First-principles data

O vacancy with added F near the interface of monoclinic HfO₂(001) on amorphous SiO₂, at a depth of 0.2 Å in monoclinic HfO₂ from interface 1 by r2SCAN meta-GGA (remark: one site in one model; the defect moves or rebonds away from this site; includes a wider rearrangement of the stack; its depth differs with its charge; not checked against measurements) -> passivation reaction energy (negative if exothermic) exchanging atoms with F2 molecules (Fermi level at mid-gap of monoclinic HfO2) -3.87 eV, passivation reaction energy (negative if exothermic) from HF, releasing 1/2 H2 (Fermi level at mid-gap of monoclinic HfO2) -1.05 eV
low quartz (silicon dioxide), complex formed by N incorporated on the O sublattice and an interstitial F atom (N_O–Fᵢ), net magnetization 1 μB (q = +1), 0 μB (q = 0) by HISS + one-dimensional multiphonon theory with HSE06 coupling (remark: such values missed their lab check badly, and real capture can be far faster) -> σp(T = 300 K) for direct multiphonon capture of a hole at a defect of charge 0 1.4e-16 cm²
germanium, complex formed by a substitutional Ga impurity and a substitutional N impurity (Ga_Ge–N_Ge), at the measured lattice, charge -1, spin 1/2, about C3v symmetry, nucleus: Ge with 4 Ge at 2.45 to 2.48 Å, 4.21 Å from the atom with the most spin, mean of 6 alike by DD-PBE0 on HSE06 geometries (remark: the cell is far too small for this state; sensitive to the k-mesh; rough, as it's sensitive to the k-mesh; the isotropic part lacks core polarization) -> ⁷³Ge Fermi contact hyperfine interaction -19.0 MHz, ⁷³Ge axial hyperfine parameter b (defined by A∥ = a + 2b) -0.52 MHz
2×1-reconstructed Si(100) slab with both atoms of every dimer singly Br-terminated, surface Si atom (bonded to 3 Si, and to C of the adsorbate; 2.0 Å below the adsorbate-free surface's top heavy atom) beside reacted AlMe2Cl (split into CH3AlBrCl (with Br from the slab, with no bond to the surface) and CH3 (on Si)), areal coverage of 0.85 per square nanometer by HSE06 ΔSCF on r2SCAN+rVV10 geometries (remark: its lab check passed, but had no case like this; other products may be lower) -> Si 2p3/2 binding energy (referenced to the vacuum level of the adsorbate-free surface, calibrated to one measured line) 104.89 eV, Si 2p3/2 BE shift from the substrate signal 0.07 eV
2H-phase WS₂ (P63/mmc) with 1% N-for-S substitution (dopant concentration 3.7×10²⁰ cm⁻³), layered bulk, neutral dopants in a periodic supercell, undoped r2SCAN+rVV10 lattice parameters, without SOC by r2SCAN on r2SCAN+rVV10 geometries (remark: not checked against measurements) -> Ev(doped) − Ev(undoped) for the lowest sublevel of the split edge -0.536 eV, Bloch spectral weight of the lowest level of the split VBM 12 %, energy shift upon doping of the second-lowest component of the split valence band maximum 0.103 eV, share of the valence-band-edge spectral weight in the second-lowest split level 86 %
monoclinic HfO2 in P21/c, Zr on Hf's site next to a vacancy of O, charge -1, spin 1/2, on the O site with 4 Hf at a mean 2.20 Å, about C1 symmetry, nucleus: Hf with 6 O at 2.05 to 2.25 Å, 3.36 Å from the atom with the most spin by r2SCAN on HSE06 geometries (remark: hardly checked against measurements for such a metal; the orbital term is left out, and may be large; the isotropic part lacks core polarization) -> isotropic component of the ¹⁷⁷Hf hyperfine tensor 43.8 MHz, ¹⁷⁷Hf anisotropic hyperfine parameter b (A∥ = a + 2b) 4.08 MHz
amorphous In2O3, O atom (of a hydroxyl; neighbours In at 2.22 Å (which has 5 O), In at 2.30 Å (6 O), In at 2.38 Å (6 O); H at 0.980 Å; 0.98 Å from the defect) at interstitial H (charge +1; as a hydroxyl; nearest metals In at 2.4 Å, In at 2.6 Å, In at 2.7 Å, In at 2.9 Å and In at 3.0 Å), 1 eV broadening, energy scale calibrated to ZnO's measured peak by r2SCAN with half a core hole (remark: not checked against measurements; a learned potential made the glass) -> O K-edge absorption cross section at the 1st of 2 peaks 0.63 Mb, absolute height of the 2nd of 2 peaks in the oxygen K-edge absorption spectrum 1.31 Mb
aluminum nitride, complex formed by Be incorporated on the Al sublattice and Sc incorporated on the Al sublattice (Be_Al–Sc_Al), charge +1, spin 1, about C1 symmetry, nucleus: N with 1 Be at 1.71 Å, 2 Al at 1.94 to 1.97 Å and 1 Sc at 2.14 Å, 3.23 Å from the atom with the most spin by HSE06 hybrid DFT -> net p-electron spin within the atom's projector augmented-wave sphere 0.458 electrons
bulk ZnTe (F-43m) in which In substitutes for 6.25% of the Zn (N_In = 1.1×10²¹ cm⁻³), neutral dopant in a periodic supercell, lattice parameters fixed at undoped r2SCAN+rVV10 values, -43m site symmetry by r2SCAN meta-GGA (remark: not checked against measurements) -> interatomic distance from In averaged over its first nearest neighbors (1NN) 2.898 Å, shift of In away from its nominal lattice site 0.00 Å, mag. moment/dopant 0.92 Bohr magnetons, ⟨dNN⟩ of the replaced atom in the pure host 2.633 Å
LaSi₂ (amorphous), formed by rapid cooling of the melt by DFT (PBEsol) (remark: a learned potential made the glass) -> minimum La–La nearest-neighbour separation 3.31 Å, minimum La–Si interatomic distance 2.83 Å, minimum Si–Si nearest-neighbour separation 2.28 Å
gaseous SiF3(OAc), name: (acetato)trifluorosilane by binary-encounter-Bethe (BEB) theory on G0W0 levels//ωB97X-D3(BJ) (remark: not checked against measurements) -> position of the maximum in the electron ionisation cross-section 102 eV
Al₀.₂₅Ga₀.₇₅N(0001)–Al₂O₃ interface structure, O atom (bonded to 3 Al at 1.78 to 1.90 Å; 2.3 Å from the defect's centre; 3.3 Å into the amorphous Al2O3 from the interface at the N face (000-1) of Al0.25Ga0.75N) at an O vacancy (charge 0; 1.7 Å into the amorphous Al2O3 from the interface at the N face (000-1) of Al0.25Ga0.75N) in a stack by HSE06 ΔSCF (remark: atoms' shifts narrowly missed their lab check; one small model of the interface; the glass has partly ordered; atoms move off their sites; a bond of the stack has broken) -> O 1s chemical shift from the average binding energy in the bulk-like region of the amorphous Al₂O₃ in the absence of the defect 0.37 eV
gas-phase ligand-exchange reaction PtF₆ + SiH₃N(CH₃)₂ → Pt(N(CH₃)₂)F₅ + SiH₃F by transition-state theory with Eckart tunneling on ωB97M-V//ωB97X-D3(BJ) (remark: not checked against measurements; in ωB97M-V at 300 °C it's limited by collisions, so only an upper bound; one step's saddle wasn't found in DFT; needs a change of spin, so may be far slower; overstated, as the saddle lies below the reactants; a path in another spin may be far faster; strong spin-orbit coupling is left out) -> log₁₀ k∞ at 100 °C (triplet PES, k∞ in cm³ molec⁻¹ s⁻¹) -9.5, log₁₀ k∞ at 200 °C (triplet PES, k∞ in cm³ molec⁻¹ s⁻¹) -9.5, log₁₀ k∞ at 300 °C (triplet PES, k∞ in cm³ molec⁻¹ s⁻¹) -9.5, log₁₀ k∞ at 400 °C (triplet PES, k∞ in cm³ molec⁻¹ s⁻¹) -9.4
ZrN in Fm-3m, free-standing 1.03 nm diameter [100] nanowire, 32 atoms per repeat, as Zr16N16 by RPBE on rescaled r2SCAN geometries (remark: this method missed its lab check on elements' work functions) -> work function 2.20 eV
gaseous Al(SiHClF)F2 by ωB97X-D3(BJ) -> total dipole moment 1.30 D
WN in Pm-3m, interstitial Cd by r2SCAN meta-GGA (remark: not checked against measurements; it pushes an atom of W off its site) -> Cd defect formation energy (reference: elemental bulk Cd) 4.74 eV
binding of C₄H₄O₆²⁻ to [Mo(H₂O)₆]³⁺ in water to give [Mo(C₄H₄O₆)(H₂O)₃]⁺ and 3 H₂O, ligand, in any protonation state: L-tartrate by ωB97M-V/SMD//B3LYP-D4 with 12 explicit outer waters (remark: this method missed its lab check; the method's mean absolute error on like measurements is 2.5 log units) -> log K for binding at 25 °C 7.6, standard Gibbs free energy change for the reaction at 25 °C -43.3 kJ mol⁻¹
Al on Si's site near the interface of Si3N4 on the polar faces of Al0.25Ga0.75N, 1.7 Å into the amorphous Si3N4 from interface 1, the metal face, (0001), of Al0.25Ga0.75N against Si3N4, at a site bonded to 4 N by HSE06 hybrid DFT (remark: one site in one model; involves a charge at which the stack's own anions bond to each other; this method missed its lab check) -> effective correlation energy U_eff at charge state 0 0.58 eV
added chlorine atom in amorphous W₂C, in one cell, at the most stable site, with nearby atoms W 2.36, W 2.36, W 2.44, W 2.50, C 2.63, W 2.88 Å away, without zero-point energy by RPBE on rescaled r2SCAN geometries (remark: not checked against measurements; a site's energy may be too low, if the glass itself settled; a most stable site has a host atom moved to another place, and a lower one may have been missed; a learned potential made the glass) -> energy change per atom on dissolving from Cl₂ gas into the most stable site 1.70 eV
dinickel silicide in Pnma, No. 62, Fe incorporated on the Si sublattice (Fe_Si), chemical potentials bounded by the elemental phases or spontaneous vacancy formation, competing compounds not considered by RPBE on r2SCAN geometries (remark: not checked against measurements) -> heat of solution of bulk iron at the Ni-rich limit 0.02 eV, heat of solution of bulk iron at the Si-rich limit 1.56 eV
monoclinic ZrO2 in P21/c, Sc on Zr's site next to a vacancy of O, charge 0, spin 1/2, on the O site with 3 Zr at a mean 2.09 Å, about C1 symmetry, nucleus: O with 4 Zr at 2.11 to 2.28 Å, 4.97 Å from the atom with the most spin by r2SCAN on HSE06 geometries (remark: in a test radical the isotropic part was over 25% off the all-electron value) -> isotropic part of the ¹⁷O hyperfine tensor -6.90 MHz, anisotropic part b of the ¹⁷O hyperfine interaction (A∥ = a_iso + 2b) -1.32 MHz
am-InGaZnO₄ with a surface OH concentration of 6.9 per nm², Sn atom (in C3H10NOSn; bonded to O, C and N, and to 2 O of the surface) of the adsorbed product of the step O-SnMe(NMe2)2* + H2O → O-SnMe(NMe2)(OH)* + HNMe2 (earlier: SnMe(NMe2)3 binds at O-H and loses NMe2 as HNMe2), areal coverage of 0.86 per square nanometer by r2SCAN ΔSCF on r2SCAN+rVV10 geometries (remark: its lab check passed, but had no case like this; one small patch, and a learned potential made the glass; the surface is metastable, as it has a lower form; its calibration, in a metal, may not carry over; the product may have lower forms) -> Sn 3d5/2 binding energy (referenced to the vacuum level of the adsorbate-free surface, calibrated to one measured line) 491.63 eV
the gas-phase oxidative addition PtCl2(CO) + H2S → PtH(SH)Cl2(CO) by transition-state theory with Eckart tunneling on ωB97M-V//ωB97X-D3(BJ) (remark: this method missed its lab check on rates; overstated, as the saddle lies below the reactants; may be far slower at low pressure; the pair may be trapped as a complex) -> common logarithm of the limiting high-pressure reaction probability per collision at 100 °C -2.1, common logarithm of the limiting high-pressure reaction probability per collision at 200 °C -2.6, common logarithm of the limiting high-pressure reaction probability per collision at 300 °C -2.8, common logarithm of the limiting high-pressure reaction probability per collision at 400 °C -3.0
the gas-phase protolysis TiCl3I + HI → TiCl2I2 + HCl by transition-state theory with Eckart tunneling on ωB97M-V//ωB97X-D3(BJ) (remark: this method missed its lab check on rates) -> log10(k∞/cm³ molecule⁻¹ s⁻¹) at 100 °C -23.9, log10(k∞/cm³ molecule⁻¹ s⁻¹) at 200 °C -21.6, log10(k∞/cm³ molecule⁻¹ s⁻¹) at 300 °C -20.1, log10(k∞/cm³ molecule⁻¹ s⁻¹) at 400 °C -19.0